First-principles data

## Ru(cyclo[CCHCHCHCHCH])(chd) adsorbed on Ru(0001) precovered with 7.5 CO per nm², 1.59 nm² cell, chd: 1,3-cyclohexadiene
rev-vdW-DF2 results
nearest-neighbour distance from adsorbate Ru to surface Ru: 2.48 Å
nearest surface Ru distance from adsorbate C: 2.16 Å
longest Ru–C bond in the adsorbed species: 2.20 Å
longest C-C bond length in the adsorbate: 1.54 Å